Simulation summary

- Se-substituted In2O3 (Ia-3, 3.12% of In atoms replaced, dopant density 9.5×10²⁰ cm⁻³), periodic neutral impurity centers of point group 1, first coordination shell of 6 O, pristine r2SCAN lattice vectors, non-SOC calculation: HSE06 on r²SCAN geometries (remark: not checked against measurements; another form is close in energy, and other methods may prefer it; one dopant per cell can't show mixed charge states) number of conduction electrons per impurity atom 1
- N on O's site near the interface of amorphous HfO2 on amorphous InGaZn4O7, 0.5 Å into the amorphous InGaZn4O7 from interface 1: HISS (remark: one site in one model; the glass itself may hold the carrier; the defect moves or rebonds away from this site; the same calculation in HSE06 missed its lab check) ε(+3/-1) − E_VBM, a-InGaZn4O7 2.41 eV
- O_i in a-In-Zn-O (In:Zn = 2:1), at a site where it rests at charge 0 as a peroxide ion, with O bonded to In at 2.16 Å, In at 2.36 Å, In at 2.43 Å, In at 2.57 Å, and O bonded to In at 2.20 Å, In at 2.31 Å: HSE (remark: a learned potential made the glass; not checked against measurements, and a related check on crystals missed; a single hole may be bound too weakly; one site in one model; includes a lasting rearrangement of the glass; a lower form of another sort isn't counted) effective U of the defect -0.93 eV
- OH-terminated m-ZrO2(-111) (4.5 bridging OH nm⁻²), surface Zr atom (bonded to 7 O, and to F of the adsorbate; 1.6 Å below the adsorbate-free surface's top heavy atom) beside intact adsorbed WF6, areal coverage of 0.75 per square nanometer: HSE06 ΔSCF on r²SCAN+rVV10 geometries (remark: its lab check passed, but had no case like this; its calibration, in a metal, may not carry over; a bond of the surface opens; less sure for a transition metal in a compound) E_B(Zr 3d5/2) (adsorbate-free surface E_vac = 0, calibrated to one experimental line) 186.63 eV
- monoclinic hafnium dioxide [P21/c, monoclinic], Se_O center, charge +3, spin 1/2, on the O site with 3 Hf at a mean 2.08 Å, about C1 symmetry, nucleus: O with 3 Hf at 2.07 to 2.16 Å, 2.53 Å from the atom with the most spin: r²SCAN on HSE06 geometries (remark: this charge is never the stable one; in a test radical the isotropic part was over 25% off the all-electron value) ¹⁷O isotropic hyperfine coupling constant -40.8 MHz, anisotropic part b of the ¹⁷O hyperfine interaction (A∥ = a_iso + 2b) -18.7 MHz
- reaction Ru(dmpd)* → Ru* + dmpd* on Ru(10-15) precovered with 13.3 O per nm², 1.35 nm² cell, dmpd: 2,4-dimethylpentadienyl: RPBE//rev-vdW-DF2 (remark: the layer rearranges into a higher form than its reference, and a lower one may exist; the surface itself rearranges; the search may have missed a lower arrangement of the layer; only an estimate, as no saddle converged) reverse reaction barrier with respect to separately adsorbed products 1.25 eV
- alpha-gallium(III) nitride, Cu_Ga center, neutral defect with 2 unpaired electrons, concentration 1 × 10²⁰ cm⁻³: PBEsol (partly with r²SCAN force constants) + T-matrix and Boltzmann transport (remark: the same calculation in r2SCAN missed its lab check; leaves out scattering by the defect's spin or reorientation; rough, as its electronic state depends on the k-points; sensitive to a small gap between the defect's levels) average phonon-defect relaxation rate 1/τ at 1 THz, force-constant change only 2.4 ns⁻¹, average phonon-defect relaxation rate 1/τ at 1.5 THz, force-constant change only 21 ns⁻¹, average phonon-defect relaxation rate 1/τ at 2 THz, force-constant change only 130 ns⁻¹, average phonon-defect relaxation rate 1/τ at 3 THz, force-constant change only 82 ns⁻¹, average phonon-defect relaxation rate 1/τ at 4 THz, force-constant change only 73 ns⁻¹, average phonon-defect relaxation rate 1/τ at 6 THz, force-constant change only 42 ns⁻¹
- CH3OH(ads) → CH2OH(ads) + H(ads) on Mo(110) at a PF3 precoverage of 3.6 nm⁻², simulation cell of 1.12 nm² in the surface plane: rev-vdW-DF2 (remark: this method missed its lab check on clean surfaces' barriers) barrier height from the adsorbed reactant to the transition state 0.76 eV, reverse reaction barrier with respect to separately adsorbed products 1.20 eV, transition-state destabilisation relative to the clean surface, both energies referenced to the gas (positive = less stable) -0.29 eV
- Si–Ge bond cleavage in SiF3-Ge(GeH3)3 (a cluster model of SiGe) by F⁻ in aqueous solution, plus 3 explicit H2O, etchant conc. 1 M, proceeding associatively: ωB97M-V/C-PCM//B3LYP-D4 (remark: this method missed its lab check; rough, as its top isn't a saddle; ωB97M-V's barriers for Ge and SiGe are far above those from measured etch rates) Gibbs free energy of activation ΔG‡ at 25 °C for the greatest climb from the reactants or any previously reached minimum 36.7 kJ/mol, log10 of the Eyring rate constant per bond (s⁻¹) at 25 °C and 1 M etchant 6.4
- rhombohedral lanthanum aluminum oxide [R-3c, rhombohedral], Co_Al center, net magnetization 1 μB (q = +1), 0 μB (q = 0): HISS mass-weighted displacement ΔQ between charge states +1 and 0 1.37 amu^½ Å, maximum ionic displacement between the +1 and 0 charge states 0.05 Å
- N vacancy with added O near the SiO2–Si3N4 interface, 1.8 Å deep in a-Si3N4, measured from interface 1: HISS (remark: one site in one model; shallow levels aren't counted) stable charge state at the VBM of amorphous Si3N4 1 e, equilibrium charge state at E_F = E_C in a-Si3N4 -1 e
- silanol-terminated SiO2(101) in the α-cristobalite structure, α_OH = 4.9 OH/nm² (single silanols only), reaction O-AlMe(OiPr)* + OH → O-Al(OH)(OiPr)* + Me (ligand's substitution by a radical; following O-H* + AlMe2(OiPr) → O-AlMe(OiPr)* + CH4; the grafted Al is bonded to one O and one OH of the surface), 1.63 nm² slab cell: ωB97M-V//r²SCAN+rVV10 (remark: not checked against measurements; an electron probably moves on adsorption; the surface has already gained unpaired spins) E_ads of the unreacted molecule (negative = bound) -1.59 eV
- bixbyite indium sesquioxide [Ia-3, cubic], Be_In center, charge 0, spin 1/2, on the In site with 6 O at a mean 2.19 Å, about C1 symmetry, nucleus: O with 4 In at 2.16 to 2.28 Å, 2.62 Å from the atom with the most spin: HSE (remark: a lower, rearranged state exists) smallest-magnitude principal value of the ¹⁷O hyperfine tensor 0.32 MHz, ¹⁷O HFC principal value A_ii (second largest in magnitude) 0.74 MHz, ¹⁷O A-tensor eigenvalue of largest magnitude -46.8 MHz, core-polarization contribution to the ¹⁷O isotropic hyperfine coupling constant 13.5 MHz
- 4H-carborundum, O_C–Sc_Si, 4H polytype, charge -1, on the C site with 4 Si at 1.88 to 1.90 Å and the Si site with 4 C at 1.88 to 1.89 Å, atom: O with 2 Si at 1.67 to 1.68 Å and 1 Sc at 2.11 Å, part of the defect: r²SCAN QTAIM atomic charge of O in the ground state -1.67 e
- Cu [Fm-3m], ordered alloy with Y on 1 of 16 Cu sites, neutral Cu15Y cell of symmetry Im-3m, in tension along [110], other stresses relaxed: r²SCAN strain energy at 6.2% tensile strain 9.5 meV per atom, strain energy at 6.9% tensile strain 10.8 meV per atom, strain energy at 7.5% tensile strain 12.1 meV per atom
- gaseous ZnMe2(NHMe2), name: (dimethylamine)dimethylzinc: binary-encounter-Bethe (BEB) theory on G0W0 levels//ωB97X-D3(BJ) (remark: not checked against measurements) total cross section for ionization by electron impact at 10 eV 0.314 Å², total cross section for ionization by electron impact at 12 eV 0.930 Å², total cross section for ionization by electron impact at 15 eV 2.69 Å², total cross section for ionization by electron impact at 20 eV 6.53 Å², total cross section for ionization by electron impact at 30 eV 12.3 Å², total cross section for ionization by electron impact at 50 eV 17.2 Å²